Simulation summary

Zn$_{3}$Se$_{2}$S [Cc]; HSE; V/N: 22.0 A^3/atom